First-principles data

1. Nb self-diffusion along the Σ5 (210)[001] symmetric tilt grain boundary in bcc Nb: RPBE (remark: the same calculation in r2SCAN missed its lab check) Nb vacancy migration energy along [001] 0.57 eV, Nb vacancy migration energy along [1-20] 1.37 eV, Nb SIA migration energy along [001] 0.01 eV